crystal & case & method & remark & work function change upon coating [eV] \\
\hline
bare Cu(100) substrate & ordered monolayer of the sulfonic acid C12H26O3S (R-SO3H → RSO3* + ½ H2, R = dodecyl), 4.51 × 10¹⁴ molecules/cm², 2 per cell & BEEF-vdW on rev-vdW-DF2 geometries & this kind of calculation missed its lab check; such changes were mostly too negative & -0.97 \\